Relaxed structures from a DFT study of Sb on Al's site at the Sb core of the 30° Shockley partial in AlSb (F-43m)

They can include metastable forms and reference structures, such as a clean host or a free molecule. Learned potentials proposed many of the starting structures, and made any amorphous part.

The defect in the dipole's cell (Al287Sb289, charge -2), relaxed in r2SCAN:
576
Lattice="23.3494 -21.4254 1.0394 22.1577 21.4254 -0.9375 0 0 17.4789" pbc="T T T"
Sb 13.613 10.244 -0.396
Al 16.153 11.128 -0.261
Al 31.3 11.166 -0.332
Sb 18.741 6.687 -0.214
Sb 26.32 6.674 -0.182
Al 21.269 7.567 -0.179
Al 28.833 7.567 -0.242
Sb 21.237 10.241 -0.19
Sb 28.799 10.237 -0.245
Al 23.762 11.13 -0.185
Sb 16.177 13.81 -0.232
Al 18.716 14.696 -0.154
Al 26.283 14.699 -0.176
Al 26.394 4.002 -0.124
Sb 23.762 13.802 -0.141
Sb 18.773 17.372 -0.059
Sb 26.311 17.366 -0.087
Al 21.311 18.278 -0.029
Al 14.137 -3.16 0.208
Al 29.267 -3.122 0.25
Sb 31.911 -7.572 0.429
Al 11.692 -6.852 0.436
Sb 11.71 -4.233 0.385
Sb 34.459 -3.912 0.416
Al 34.441 -6.618 0.527
Sb 9.14 -7.607 0.65
Al 6.663 -3.13 0.795
Al 37.019 -3.064 0.912
Al 4.33 0.427 1.1
Sb 6.803 -0.479 1.154
Sb 44.842 -0.467 1.189
Al 42.361 0.451 1.243
Sb 37.183 -0.402 1.369
Sb 4.616 3.099 1.373
Al 7.202 3.886 1.518
Sb 10.431 -0.605 1.635
Al 37.576 4.089 1.616
Sb 7.265 6.597 1.579
Sb 37.619 6.752 1.648
Al 9.802 7.513 1.724
Sb 12.46 3.031 1.846
Sb 35.069 3.264 1.806
Al 32.59 7.629 1.798
Sb 32.575 10.285 1.82
Al 12.341 11.16 1.766
Al 14.97 3.992 1.949
Sb 14.919 6.674 1.869
Sb 30.099 6.684 1.934
Sb 17.431 10.244 1.936
Al 27.546 11.141 1.949
Al 30.161 4.008 2.001
Sb 22.541 6.678 2.012
Al 17.451 7.565 1.957
Al 25.06 7.569 2.003
Sb 25.027 10.241 1.995
Al 19.964 11.128 1.992
Sb 19.972 13.804 2.033
Sb 27.543 13.811 1.99
Sb 32.735 -0.454 2.115
Al 12.83 0.363 2.1
Sb 20.094 3.118 2.056
Sb 27.657 3.108 2.065
Al 22.611 4.004 2.072
Al 22.501 14.696 2.052
Sb 22.538 17.369 2.146
Al 25.064 18.271 2.12
Sb 25.304 -0.462 2.21
Sb 17.779 -0.45 2.213
Al 20.269 0.448 2.203
Al 27.812 0.435 2.176
Al 17.882 -3.123 2.348
Sb 20.394 -18.295 2.407
Al 22.923 -17.397 2.389
Sb 20.47 -7.573 2.443
Al 22.991 -6.691 2.44
Sb 15.386 -4.03 2.411
Sb 22.929 -4.017 2.356
Al 25.45 -3.134 2.372
Sb 22.996 -14.719 2.457
Al 17.974 -13.8 2.502
Al 25.53 -13.838 2.485
Sb 25.552 -11.158 2.497
Sb 17.977 -11.13 2.516
Al 20.495 -10.246 2.477
Sb 28.078 -7.608 2.513
Al 15.43 -6.699 2.494
Sb 30.561 -4.019 2.478
Al 10.424 -3.166 2.464
Al 33.085 -3.079 2.531
Al 12.948 -10.295 2.634
Al 28.092 -10.294 2.57
Sb 12.941 -7.646 2.63
Al 30.605 -6.699 2.588
Al 35.046 0.725 2.616
Sb 33.167 -11.206 2.704
Sb 35.71 -7.564 2.744
Al 7.893 -6.681 2.855
Sb 7.912 -4.014 2.942
Al 38.259 -6.704 2.982
Sb 38.313 -4.024 3.073
Al 40.875 -3.145 3.176
Sb 3.019 -0.476 3.231
Al 0.549 0.451 3.308
Sb 41.125 -0.475 3.412
Al 38.636 0.402 3.511
Sb 8.341 0.107 3.793
Sb 8.52 3.026 3.764
Sb 38.796 3.104 3.751
Sb 11.082 6.582 3.933
Al 36.368 7.63 3.855
Al 11.124 3.864 3.996
Al 33.869 4.189 4.002
Sb 33.831 6.828 3.991
Al 13.612 7.541 4.032
Sb 13.612 10.24 3.975
Al 31.314 11.159 4.024
Al 28.838 7.579 4.123
Sb 28.804 10.248 4.122
Al 16.15 11.133 4.11
Sb 16.168 13.818 4.142
Sb 16.279 3.117 4.166
Sb 31.428 3.111 4.172
Al 18.803 4.004 4.222
Al 26.391 4.002 4.243
Sb 18.737 6.679 4.155
Sb 26.326 6.676 4.185
Al 21.263 7.561 4.191
Sb 21.233 10.234 4.178
Al 23.757 11.123 4.184
Sb 23.755 13.793 4.225
Al 18.709 14.699 4.222
Al 26.274 14.69 4.189
Al 31.518 0.414 4.324
Sb 23.882 3.109 4.268
Sb 18.759 17.375 4.325
Sb 26.289 17.351 4.276
Sb 13.979 -0.471 4.385
Sb 21.533 -0.452 4.399
Sb 29.021 -0.463 4.404
Al 16.465 0.447 4.356
Al 24.037 0.436 4.386
Al 21.297 18.28 4.35
Sb 19.145 -4.012 4.545
Al 21.656 -3.124 4.529
Sb 24.169 -18.299 4.568
Al 19.141 -17.398 4.606
Al 26.724 -17.412 4.607
Al 21.735 -13.825 4.645
Sb 24.261 -7.587 4.636
Al 19.206 -6.684 4.627
Sb 26.732 -4.033 4.581
Al 14.102 -3.139 4.58
Al 29.255 -3.127 4.627
Sb 19.214 -14.717 4.672
Sb 26.793 -14.733 4.673
Sb 21.753 -11.147 4.661
Al 24.279 -10.263 4.672
Al 16.72 -10.241 4.71
Sb 16.694 -7.573 4.681
Al 26.791 -6.709 4.675
Sb 11.611 -4.043 4.702
Al 29.355 -13.91 4.795
Sb 29.375 -11.206 4.768
Sb 14.211 -11.139 4.81
Sb 31.915 -7.576 4.795
Al 11.649 -6.706 4.783
Sb 34.475 -3.913 4.78
Al 31.903 -10.276 4.864
Al 34.446 -6.621 4.893
Sb 9.144 -7.606 5
Al 6.614 -3.091 5.168
Al 35.105 0.724 5.231
Al 37.056 -3.1 5.262
Al 4.263 0.417 5.431
Sb 44.796 -0.462 5.586
Sb 37.413 -0.473 5.721
Al 42.305 0.447 5.65
Sb 4.627 3.083 5.745
Sb 6.611 -0.549 5.968
Al 7.232 3.84 5.971
Al 37.603 4.088 5.954
Sb 7.272 6.568 5.958
Sb 37.63 6.749 6.014
Sb 35.113 3.24 6.131
Al 9.804 7.512 6.089
Al 12.341 11.163 6.134
Sb 12.453 3.058 6.244
Sb 14.919 6.677 6.241
Al 32.585 7.648 6.201
Sb 32.57 10.305 6.204
Al 14.97 3.994 6.324
Al 30.152 4.017 6.337
Sb 30.095 6.694 6.303
Al 17.452 7.565 6.325
Sb 17.434 10.244 6.303
Al 27.539 11.128 6.319
Sb 10.175 -0.528 6.403
Sb 20.089 3.116 6.427
Sb 27.651 3.111 6.434
Al 22.608 3.999 6.444
Sb 22.537 6.673 6.382
Al 25.057 7.562 6.371
Sb 25.021 10.233 6.363
Al 19.967 11.127 6.361
Sb 19.978 13.802 6.4
Sb 27.529 13.793 6.356
Al 22.506 14.698 6.419
Sb 32.955 -0.393 6.468
Al 12.647 0.383 6.539
Sb 22.548 17.371 6.514
Al 25.069 18.29 6.482
Sb 25.278 -0.466 6.597
Sb 17.738 -0.445 6.561
Al 20.242 0.444 6.559
Al 27.773 0.437 6.574
Sb 22.926 -4.019 6.73
Al 17.864 -3.117 6.714
Al 25.446 -3.137 6.745
Sb 20.379 -18.298 6.779
Al 22.908 -17.396 6.755
Sb 22.99 -14.717 6.824
Al 25.524 -13.831 6.85
Al 20.498 -10.246 6.849
Sb 20.471 -7.574 6.817
Al 22.991 -6.693 6.812
Sb 15.363 -4.016 6.777
Sb 30.588 -3.997 6.841
Al 17.981 -13.797 6.869
Sb 25.553 -11.151 6.861
Sb 17.981 -11.127 6.887
Al 28.093 -10.278 6.923
Sb 28.087 -7.593 6.873
Al 15.418 -6.685 6.862
Al 10.339 -3.136 6.894
Al 33.117 -3.044 6.888
Al 12.932 -10.247 6.992
Sb 12.91 -7.583 6.965
Al 30.619 -6.683 6.952
Sb 33.168 -11.207 7.07
Sb 35.707 -7.562 7.116
Al 7.885 -6.733 7.212
Sb 7.871 -4.087 7.277
Al 38.253 -6.699 7.364
Sb 38.295 -4.016 7.471
Al 40.856 -3.133 7.56
Sb 2.997 -0.454 7.609
Al 0.537 0.458 7.687
Sb 41.038 -0.456 7.834
Al 38.537 0.477 7.968
Sb 38.78 3.152 8.135
Sb 8.595 3.017 8.198
Al 36.365 7.627 8.214
Al 33.867 4.067 8.344
Sb 11.106 6.651 8.308
Sb 33.856 6.737 8.346
Sb 13.624 10.264 8.345
Al 11.12 3.959 8.369
Al 13.633 7.574 8.403
Al 31.305 11.17 8.401
Sb 16.278 3.118 8.54
Sb 31.393 3.138 8.529
Sb 18.737 6.683 8.526
Al 28.833 7.571 8.497
Sb 21.237 10.24 8.549
Sb 28.801 10.243 8.493
Al 16.163 11.14 8.478
Sb 16.182 13.82 8.508
Al 8.9 0.332 8.558
Al 31.605 0.474 8.61
Sb 23.881 3.106 8.64
Al 18.801 4.006 8.594
Al 26.392 4.002 8.615
Sb 26.32 6.675 8.557
Al 21.265 7.565 8.561
Al 23.762 11.131 8.553
Sb 23.764 13.805 8.595
Al 18.721 14.701 8.588
Al 26.285 14.705 8.554
Sb 26.311 17.378 8.638
Sb 29.1 -0.454 8.736
Al 16.453 0.445 8.725
Sb 18.777 17.376 8.686
Al 21.314 18.281 8.718
Sb 13.96 -0.46 8.754
Sb 21.5 -0.454 8.766
Al 24.007 0.433 8.762
Sb 24.162 -18.291 8.931
Sb 19.131 -4.011 8.911
Sb 26.745 -4.026 8.946
Al 21.644 -3.126 8.897
Al 19.142 -17.392 8.982
Al 26.713 -17.403 8.952
Sb 19.215 -14.713 9.043
Sb 26.788 -14.722 9.034
Al 21.737 -13.824 9.016
Sb 21.759 -11.146 9.03
Al 24.285 -10.262 9.041
Sb 16.682 -7.574 9.045
Sb 24.27 -7.585 9.003
Al 19.196 -6.684 8.995
Al 26.8 -6.704 9.04
Al 14.088 -3.127 8.955
Al 29.27 -3.122 8.988
Al 29.341 -13.865 9.131
Sb 29.369 -11.174 9.122
Al 16.711 -10.244 9.076
Sb 11.601 -4.045 9.08
Sb 14.195 -11.129 9.164
Al 31.905 -10.27 9.228
Sb 31.913 -7.571 9.164
Al 11.646 -6.704 9.16
Sb 34.46 -3.911 9.155
Al 34.442 -6.617 9.265
Sb 9.141 -7.603 9.375
Al 6.67 -3.139 9.512
Al 37.019 -3.064 9.653
Al 4.291 0.486 9.774
Sb 6.737 -0.472 9.881
Sb 44.832 -0.465 9.966
Al 42.353 0.451 10.003
Sb 37.183 -0.403 10.113
Sb 4.64 3.145 10.096
Al 7.225 4.001 10.265
Sb 7.256 6.685 10.301
Al 37.577 4.087 10.354
Sb 37.621 6.749 10.383
Sb 35.069 3.265 10.546
Al 9.808 7.547 10.461
Al 32.592 7.634 10.536
Al 12.349 11.174 10.506
Sb 12.463 3.101 10.6
Sb 14.926 6.693 10.614
Sb 32.573 10.292 10.558
Al 14.984 4.013 10.7
Al 30.162 4.011 10.738
Sb 30.1 6.687 10.672
Al 17.459 7.575 10.699
Al 25.055 7.564 10.742
Sb 25.022 10.236 10.734
Sb 17.439 10.253 10.676
Al 19.971 11.136 10.732
Al 27.54 11.131 10.687
Sb 27.529 13.8 10.724
Sb 20.086 3.115 10.797
Sb 27.659 3.109 10.803
Al 22.606 3.999 10.813
Sb 22.536 6.673 10.752
Sb 19.984 13.813 10.773
Al 22.514 14.706 10.791
Sb 10.256 -0.485 10.87
Sb 25.311 -0.465 10.941
Sb 32.736 -0.453 10.853
Sb 17.716 -0.447 10.938
Al 12.711 0.447 10.931
Al 20.225 0.443 10.934
Al 27.817 0.435 10.91
Sb 22.565 17.382 10.888
Al 25.095 18.295 10.854
Sb 20.39 -18.294 11.147
Al 22.916 -17.392 11.125
Sb 15.354 -4.018 11.145
Sb 22.932 -4.02 11.09
Al 17.857 -3.118 11.085
Al 25.454 -3.137 11.109
Sb 22.994 -14.715 11.196
Al 17.977 -13.801 11.24
Al 25.527 -13.832 11.219
Sb 25.552 -11.153 11.233
Al 20.499 -10.249 11.214
Sb 20.474 -7.576 11.178
Sb 28.077 -7.597 11.245
Al 15.415 -6.687 11.232
Al 22.995 -6.693 11.177
Sb 30.563 -4.017 11.216
Sb 17.981 -11.132 11.251
Al 28.089 -10.278 11.293
Sb 12.904 -7.579 11.341
Al 30.607 -6.697 11.324
Al 10.337 -3.128 11.258
Al 33.087 -3.077 11.27
Sb 33.173 -11.18 11.444
Al 12.931 -10.246 11.36
Al 35.045 0.726 11.357
Sb 35.715 -7.553 11.484
Al 7.886 -6.731 11.583
Al 38.264 -6.698 11.724
Sb 7.88 -4.076 11.66
Sb 38.316 -4.019 11.815
Al 40.878 -3.142 11.92
Sb 3.094 -0.446 11.982
Al 8.073 0.423 12.082
Al 0.596 0.453 12.06
Sb 41.121 -0.473 12.168
Al 38.632 0.403 12.259
Sb 8.482 3.077 12.46
Sb 38.796 3.105 12.491
Al 36.366 7.633 12.58
Al 11.073 3.904 12.719
Al 33.869 4.191 12.741
Sb 11.08 6.614 12.677
Sb 33.831 6.83 12.729
Sb 13.616 10.251 12.716
Al 13.613 7.553 12.775
Al 31.316 11.152 12.767
Sb 16.28 3.116 12.913
Sb 31.428 3.111 12.91
Sb 18.738 6.68 12.897
Sb 26.327 6.675 12.924
Al 21.265 7.564 12.932
Al 28.839 7.577 12.862
Sb 21.238 10.24 12.918
Sb 28.804 10.247 12.86
Al 16.155 11.139 12.85
Al 23.763 11.131 12.924
Sb 16.175 13.824 12.882
Al 26.291 14.702 12.93
Sb 23.884 3.107 13.005
Al 18.805 4.004 12.967
Al 26.392 4.001 12.981
Sb 23.768 13.805 12.965
Al 18.717 14.703 12.962
Sb 26.326 17.376 13.017
Sb 21.54 -0.455 13.109
Sb 29.021 -0.464 13.141
Al 16.443 0.444 13.112
Al 24.042 0.434 13.111
Al 31.518 0.414 13.062
Sb 18.772 17.38 13.065
Al 21.313 18.284 13.088
Sb 13.939 -0.471 13.155
Sb 24.172 -18.292 13.3
Al 19.142 -17.397 13.347
Al 26.72 -17.399 13.326
Sb 19.145 -4.016 13.268
Sb 26.734 -4.035 13.32
Al 14.092 -3.14 13.332
Al 21.656 -3.126 13.26
Sb 19.216 -14.717 13.412
Sb 26.791 -14.718 13.409
Al 21.737 -13.825 13.387
Sb 21.755 -11.147 13.401
Al 24.283 -10.264 13.413
Al 16.721 -10.245 13.441
Sb 16.695 -7.578 13.405
Sb 24.264 -7.588 13.375
Al 19.207 -6.687 13.358
Al 26.794 -6.711 13.416
Al 29.256 -3.127 13.365
Al 29.336 -13.841 13.511
Sb 29.366 -11.155 13.5
Sb 14.208 -11.134 13.519
Sb 31.916 -7.563 13.537
Al 11.638 -6.689 13.533
Sb 11.585 -4.012 13.465
Sb 34.476 -3.908 13.52
Al 31.906 -10.26 13.605
Al 34.448 -6.614 13.633
Sb 9.141 -7.613 13.743
Al 6.693 -3.157 13.904
Al 37.056 -3.097 14.002
Al 35.099 0.727 13.972
Sb 6.85 -0.495 14.237
Al 4.373 0.452 14.187
Sb 44.827 -0.46 14.329
Al 42.327 0.449 14.393
Sb 37.404 -0.47 14.465
Sb 4.635 3.125 14.472
Al 7.204 3.988 14.622
Al 37.602 4.092 14.69
Sb 7.254 6.673 14.669
Sb 37.628 6.753 14.744
Al 9.805 7.536 14.832
Sb 35.112 3.243 14.871
Al 32.583 7.645 14.942
Sb 32.569 10.301 14.948
Al 12.345 11.171 14.876
Sb 12.425 3.057 14.962
Sb 14.913 6.669 14.983
Sb 30.093 6.691 15.042
Sb 17.433 10.242 15.043
Al 14.961 3.984 15.065
Al 30.151 4.015 15.076
Sb 22.54 6.675 15.121
Al 17.448 7.562 15.067
Al 25.059 7.562 15.109
Sb 25.02 10.233 15.103
Al 19.967 11.127 15.101
Al 27.538 11.121 15.059
Sb 19.983 13.803 15.14
Sb 27.524 13.787 15.101
Sb 32.95 -0.391 15.209
Sb 20.099 3.117 15.166
Sb 27.65 3.109 15.173
Al 22.615 4.001 15.182
Al 22.513 14.7 15.16
Al 25.091 18.284 15.228
Sb 17.799 -0.454 15.264
Sb 25.277 -0.468 15.329
Al 20.286 0.446 15.278
Al 27.773 0.435 15.31
Sb 22.563 17.374 15.252
Al 17.881 -3.126 15.444
Al 12.733 0.415 15.368
Sb 20.386 -18.295 15.519
Al 22.917 -17.397 15.496
Al 22.991 -6.694 15.549
Sb 15.385 -4.039 15.5
Sb 22.927 -4.021 15.463
Al 25.447 -3.139 15.482
Sb 22.994 -14.718 15.567
Al 17.981 -13.797 15.607
Al 25.528 -13.831 15.594
Sb 25.554 -11.151 15.606
Sb 17.981 -11.128 15.622
Al 20.498 -10.247 15.586
Sb 20.471 -7.575 15.551
Sb 28.086 -7.59 15.621
Al 15.429 -6.706 15.593
Sb 30.587 -3.995 15.583
Al 33.116 -3.042 15.629
Al 12.94 -10.278 15.714
Al 28.092 -10.275 15.677
Sb 12.927 -7.623 15.678
Al 30.618 -6.68 15.696
Sb 33.171 -11.189 15.814
Al 10.398 -3.323 15.768
Sb 35.709 -7.555 15.856
Al 7.881 -6.756 15.958
Al 38.256 -6.696 16.103
Sb 7.877 -4.107 16.057
Sb 38.298 -4.014 16.209
Sb 10.467 -0.713 16.226
Al 40.857 -3.131 16.295
Sb 3.099 -0.462 16.346
Al 0.611 0.45 16.409
Al 8.068 0.404 16.468
Sb 41.036 -0.453 16.564
Al 38.536 0.483 16.704
Sb 8.497 3.053 16.805
Sb 38.781 3.158 16.873
Al 36.367 7.618 16.95
Sb 11.079 6.601 17.045
Al 11.087 3.891 17.103
Al 33.865 4.065 17.085
Sb 33.855 6.735 17.087
Al 13.61 7.546 17.143
Sb 16.292 3.116 17.275
Sb 31.39 3.137 17.27
Al 18.81 4.013 17.331
Al 31.599 0.473 17.352
Sb 23.884 3.106 17.379
Sb 14.166 -0.484 17.464
Sb 21.516 -0.454 17.501
Sb 29.093 -0.454 17.478
Al 24.019 0.433 17.499
Al 16.608 0.454 17.451
Sb 19.142 -4.015 17.646
Al 21.652 -3.126 17.634
Sb 24.173 -18.296 17.671
Al 19.146 -17.39 17.722
Al 26.72 -17.409 17.703
Sb 24.267 -7.584 17.745
Al 19.201 -6.688 17.731
Sb 26.741 -4.027 17.689
Sb 19.214 -14.711 17.784
Sb 26.793 -14.729 17.78
Al 21.738 -13.824 17.757
Sb 21.757 -11.145 17.772
Al 16.713 -10.252 17.814
Al 24.284 -10.262 17.784
Sb 16.689 -7.583 17.782
Al 26.798 -6.706 17.788
Al 29.346 -13.878 17.898
Sb 29.37 -11.183 17.878
Sb 14.199 -11.143 17.897
Al 31.903 -10.272 17.976
